We ran r²SCAN+rVV10 on WC-type molybdenum phosphide (10-11) with a bcc lithium(111) overlayer and found that its W_sep is 2.65 J m⁻², its shortest nearest-neighbour distance across the interface is 2.36 Å and its work function of Li minus that of MoP is -1.48 eV.

When cubic cadmium telluride (110) with a loellingite iron diarsenide (001) overlayer is calculated with r²SCAN+rVV10, the W_sep is 0.77 J m⁻², the shortest nearest-neighbour distance across the interface is 2.56 Å and the interface dipole barrier is 0.22 eV.

When cubic rubidium germanium iodide (100) with a cubic zinc sulfide (100) overlayer is calculated with r²SCAN+rVV10, the W_sep is 0.45 J m⁻², the shortest nearest-neighbour distance across the interface is 2.38 Å and the interface dipole barrier is -1.71 eV.

We ran r²SCAN+rVV10 on orthorhombic yttrium fluoride (010) with a bcc potassium(110) overlayer (remark: this method failed a lab check: work of separation) and found that its W_sep is 0.24 J m⁻².

When Fm-3m SnTe(100) on I41/amd ZrSiO4(110) is calculated with r²SCAN+rVV10, the W_sep is 0.31 J m⁻², the shortest nearest-neighbour distance across the interface is 2.79 Å and the interface dipole barrier is 0.04 eV.

We ran r²SCAN+rVV10 on platinum(001)/gallium oxide (010) (β-gallia structure) (remark: this method failed a lab check: a work of adhesion's change between two substrates) and found that its W_sep is 1.86 J m⁻², its W_adh (upper limit 2 × metal surface energy) is 1.86 J m⁻² and its contact angle is 105 degrees.

When Fm-3m Cs2PtCl6(111) on P63/mmc InSe(0001) is calculated with r²SCAN+rVV10, the W_sep is 0.20 J m⁻², the shortest nearest-neighbour distance across the interface is 3.55 Å and the interface dipole barrier is -0.29 eV.

When molybdenum(110)/tellurium dioxide (101) (paratellurite structure) is calculated with r²SCAN+rVV10 (remark: the interface didn't stay intact; this method failed its lab check), the W_sep is 3.42 J m⁻², the W_adh (upper limit 2 × metal surface energy) is 3.42 J m⁻² and the contact angle is 89 degrees.

We ran r²SCAN+rVV10 on orthorhombic barium hydride (001) with a tetragonal KAgO(110) overlayer and found that its W_sep is 0.53 J m⁻², its shortest nearest-neighbour distance across the interface is 1.82 Å and its interface dipole barrier is -0.65 eV.

We ran r²SCAN+rVV10 on cubic cadmium selenide (110) with a rhombohedral barium hexafluorostannate (01-12) overlayer and found that its W_sep is 0.36 J m⁻², its shortest nearest-neighbour distance across the interface is 2.18 Å and its interface dipole barrier is 0.38 eV.

We ran r²SCAN+rVV10 on trigonal SrMg2As2(0001) with an AlB2-type yttrium disilicide (10-11) overlayer (remark: this method failed a lab check: work of separation) and found that its W_sep is 0.91 J m⁻².

We ran r²SCAN+rVV10 on tetragonal manganese(II) fluoride (100) with a fcc cobalt(100) overlayer (remark: this method failed a lab check: work of separation) and found that its W_sep is 0.90 J m⁻².

When hexagonal LaGa2(10-12) with a cubic titanium nitride (100) overlayer is calculated with r²SCAN+rVV10, the W_sep is 1.63 J m⁻², the shortest nearest-neighbour distance across the interface is 1.99 Å and the work function of TiN minus that of LaGa2 is -1.26 eV.

When cubic magnesium sulfide (100) with a monoclinic lanthanum disilicate (011) overlayer is calculated with r²SCAN+rVV10, the W_sep is 0.61 J m⁻², the shortest nearest-neighbour distance across the interface is 2.01 Å and the interface dipole barrier is -2.18 eV.

When Ia-3 La2O3(110) on Pnma Sb2S3(100) is calculated with r²SCAN+rVV10, the W_sep is 0.63 J m⁻², the shortest nearest-neighbour distance across the interface is 2.01 Å and the interface dipole barrier is -1.89 eV.

When L12 VIr3(100) with a cubic titanium nitride (100) overlayer is calculated with r²SCAN+rVV10, the W_sep is 3.20 J m⁻², the shortest nearest-neighbour distance across the interface is 2.03 Å and the work function of TiN minus that of VIr3 is -2.43 eV.

We ran r²SCAN+rVV10 on P-4m2 InGaAs2(112) [zincblende (110)] on F-43m BeTe(110) and found that its W_sep is 1.31 J m⁻², its smallest atom-to-atom distance between the two slabs is 2.21 Å and its interface dipole potential step is -0.04 eV.

When hexagonal PtSb(10-10) with a hexagonal carbon(0001) overlayer is calculated with r²SCAN+rVV10, the W_sep is 0.32 J m⁻², the shortest nearest-neighbour distance across the interface is 3.48 Å and the work function of C minus that of PtSb is -0.48 eV.

When rhenium(0001)/zirconia(−111) (baddeleyite structure) is calculated with r²SCAN+rVV10 (remark: this method failed a lab check: a work of adhesion's change between two substrates), the W_sep is 1.66 J m⁻², the W_adh (upper limit 2 × metal surface energy) is 1.66 J m⁻² and the contact angle is 119 degrees.

When rhombohedral cesium dichloroiodide (01-12) with a cubic gallium phosphide (110) overlayer is calculated with r²SCAN+rVV10, the W_sep is 0.61 J m⁻², the shortest nearest-neighbour distance across the interface is 2.19 Å and the interface dipole barrier is -0.38 eV.

When cubic magnesium aluminate (111) with a tetragonal RbAgO(100) overlayer is calculated with r²SCAN+rVV10, the W_sep is 2.25 J m⁻², the shortest nearest-neighbour distance across the interface is 1.70 Å and the interface dipole barrier is 0.07 eV.

When orthorhombic iron diphosphide (101) with a PbFCl-type lanthanum fluorosulfide (001) overlayer is calculated with r²SCAN+rVV10, the W_sep is 1.13 J m⁻², the shortest nearest-neighbour distance across the interface is 2.38 Å and the interface dipole barrier is -0.32 eV.

We ran r²SCAN+rVV10 on bilayer GeI2 and found that its work of separation W_sep is 0.207 J m⁻², its shear stiffness Ks is 9.0 GPa/nm and its spacing between the closest atomic planes of the two layers is 3.418 Å.

When tantalum(110)/aluminum fluoride (01−12) (rhombohedral trifluoride structure) is calculated with r²SCAN+rVV10 (remark: this method failed a lab check: a work of adhesion's change between two substrates), the W_sep is 1.00 J m⁻², the W_adh (upper limit 2 × metal surface energy) is 1.00 J m⁻² and the contact angle is 130 degrees.

When triclinic HZO(110) [baddeleyite (110)] with an orthorhombic yttrium monosilicide (010) overlayer is calculated with r²SCAN+rVV10 (remark: this method failed a lab check: work of separation), the W_sep is 1.37 J m⁻².

When CuZn(110)/N-terminated tantalum nitride (10−12) (tungsten carbide structure) is calculated with r²SCAN+rVV10, the W_sep is 1.74 J m⁻², the W_adh (upper limit 2 × metal surface energy) is 1.74 J m⁻², the contact angle is 86 degrees and the interface spacing is 1.49 Å.

We ran r²SCAN+rVV10 on Pnma BaCO3(001) on P-3m1 SnS2(0001) and found that its W_sep is 0.24 J m⁻², its shortest nearest-neighbour distance across the interface is 3.09 Å and its interface dipole barrier is -0.81 eV.

When Fd-3m LaNi2(111) on P63/mmc MoTe2(0001) is calculated with r²SCAN+rVV10 (remark: this method failed a lab check: work of separation), the W_sep is 0.92 J m⁻².

When strontium(111)/molybdenum dioxide (100) (tugarinovite structure) is calculated with r²SCAN+rVV10 (remark: this method failed its lab check), the W_sep is 2.20 J m⁻², the W_adh (upper limit 2 × metal surface energy) is 0.86 J m⁻² and the contact angle is 0 degrees.

When cubic zinc sulfide (110) with a rock-salt lithium fluoride (100) overlayer is calculated with r²SCAN+rVV10, the W_sep is 0.20 J m⁻², the shortest nearest-neighbour distance across the interface is 2.40 Å and the interface dipole barrier is -1.29 eV.

We ran r²SCAN+rVV10 on lead(111)/B-terminated ditungsten boride (001) (CuAl2 structure) and found that its W_sep is 1.38 J m⁻², its W_adh (upper limit 2 × metal surface energy) is 0.93 J m⁻², its contact angle is 0 degrees and its interface spacing is 2.14 Å.

When cubic aluminum phosphide (110) with a cubic SiC2N4(110) overlayer is calculated with r²SCAN+rVV10, the W_sep is 0.77 J m⁻², the shortest nearest-neighbour distance across the interface is 1.94 Å and the interface dipole barrier is -0.47 eV.